DFT results

trigonal PbAl2C2 (P-3m1) by GGA-PBE (remark: doubtful: it includes the strain energy of another functional's geometry) → formation energy from the elements 0.36 eV atom⁻¹
CdZnS2 (P3m1) by PET-OMAD-S (machine-learned potential) → formation energy from the elements -0.70 eV atom⁻¹